| crystal | symmetry | system | functional | remark | result |
|---|---|---|---|---|---|
| SnGe2 (10-11) surface | P-3m1 | H-capped slab of thickness 6.9 Å | PBEsol | - | electron affinity (EA) 4.22 eV |
| HfTaC2 | R-3m | - | PBE | - | lattice parameter a 3.216 angstrom; cell parameter along the c axis 15.82 angstrom |
| CdZnSSe (11-20) surface | P3m1 | 8.2 Å thick film | PBEsol | - | ionization potential (IP) 5.92 eV |
| Ba2TiSnO6 | Pmm2 | substitutional N on the O site (site 5 of 5), sublattice concentration 1/24 | r2SCAN+D3(BJ) | - | net spin magnetic moment per cell 1 μ_B; maximum site-projected spin moment 0.603 μ_B |
| SnPbSeTe | I-4m2 | - | LDA | - | calculated Eg 0.00 eV |
| Mg6S3Te2Se | P31m | (10-10) surface, 12.8 Å film | HSE06@PBE | - | calculated lowest direct bandgap 3.333 eV |
| Pb2SeS | P4/mmm | - | r2SCAN+rVV10 | - | maximum zone-centre phonon frequency ω_max of the modelled cell 100.7 cm⁻¹ |
| Sn2Si4C5Ge | Cm | - | RPBE | doubtful: it includes the strain energy of another functional's geometry | E_form 0.43 eV per atom |
| WMoTe4 | Pmmn | sheet, 1 layer | rev-vdW-DF2 | - | ionization potential (IP) 5.00 eV |
| 1T-SnSSe | - | nanosheet, number of layers: 1 | PBEsol+D3(BJ) | - | direction-averaged hole mass mh (harmonic mean) 0.338 m0 |
| HfSSe | P3m1 | nanosheet, layer count 2 | PBE+D3(BJ) | - | electron affinity (EA) 5.05 eV |
| Sb2Se2Te | R-3m | nanosheet, layer count 2 | PBE0@PBE | - | calculated lowest direct bandgap 1.234 eV |